## Ga2Mg3O6 (space group R3m)
evGW0@r2SCAN results
theoretical smallest direct gap: 4.912 eV

## TiRh2Ge2 (space group I4/mmm), +1% biaxial strain in the (001) plane
DFT-r2SCAN results
lattice constant a: 3.986 Å
lattice constant c: 10.11 Å
density: 8.249 g/cm³
mean distance to the nearest neighbour: 2.516 Å
shortest distance from Ti to its first shell of neighbours: 3.055 Å
longest distance from Ti to its first shell of neighbours: 3.218 Å

## In4SiGeS2Te4 (space group Amm2), at 0.5 GPa
PET-MAD-S 1.6 (machine-learned potential) results
volume: 26.3 Å³ per atom

## InNi2F8 (space group C2/m), on the lattice of Pd2InF8
DFT-r2SCAN results
density of states within about 0.4 eV of the Fermi level: 0.285 states/eV per atom
spin polarisation near the Fermi level: -82.74 %
largest spin moment on one atom: 1.988 μB